## TiRuPtCu (space group Pmmm, #47)
SevenNet-l3i5 (machine-learned potential) results
remark: doubtful: it relaxed to a cell whose proportions differ from the given one's by over 8%
bulk modulus: 201 GPa

## Ni4PtGeSi2 (space group Pmm2, #25), 1/1 superlattice
DFT-r2SCAN results
remark: doubtful: it includes the strain energy of another functional's geometry
formation energy: -0.23 eV/atom

## TiVGe2 (space group Immm)
DFT-PBEsol results
volume: 14.8 Å³/atom

## Ta4MoWCo2 (space group P4/mmm), 1 + 1 superlattice
DFT-PBE results
volume: 15.8 Å³/atom

## A15 InNb3
WC results
remark: doubtful: the average over energy may be far from the value at the Fermi level itself, and can even change the other way
density of states within about 0.4 eV of the Fermi level: 1.323 states/eV per atom

## LaScTaNbO8 (space group P1), 2 + 2 superlattice
DFT-PBEsol results
mean distance from Ta to its 4 nearest neighbours: 1.887 Å

## CrMoN2 (space group P3m1, #156), 2/2 superlattice
SevenNet-0 (machine-learned potential) results
bulk modulus: 310 GPa

## gallium(II) sulfide, 2D form, parallel bilayer, S-on-Ga stacking
optB88-vdW results
ionization potential: 5.97 eV

## Sc2AlInN4 (space group Pmma, #51), 2/2 superlattice
SevenNet-0+D3(BJ) (machine-learned potential) results
volume: 11.0 Å³/atom

## InBN2 (space group P3m1)
DFT-PBE results
formation energy: 0.21 eV/atom

## cubic cesium lead bromide
PBEsol+D3(BJ) results
remark: doubtful: it includes the strain energy of another functional's geometry
formation energy: -1.49 eV/atom

## cobalt ditelluride, 2D form, parallel bilayer, Te-on-Te stacking
rev-vdW-DF2 results
lattice constant a: 3.731 Å
mean distance to the nearest neighbour: 2.533 Å
height between the outermost atoms: 8.732 Å
spacing of the two layers' centres: 6.010 Å

## InGaTe2, 2D form
MS2 results
remark: doubtful
electron affinity: 3.94 eV

## tungsten disulfide (space group P6_3/mmc, #194)
GFN1-xTB (tight binding) results
shear modulus (Hill average): 36.84 GPa
Young's modulus (Hill average): 92.55 GPa
elastic constant C11: 204.8 GPa
elastic constant C12: 40.00 GPa
elastic constant C13: 15.20 GPa
elastic constant C33: 81.91 GPa
experiment: WS2 (P63/mmc): Young's modulus = 302.4 GPa (monolayer)

## MnCrNi2As2 (space group Pm, #6), 2/2 superlattice
DFT-PBEsol results
volume: 12.8 Å³/atom

## Li2MgAg (space group Pmmm, #47), 3/3 superlattice
DFT-PBE results
volume: 18.1 Å³/atom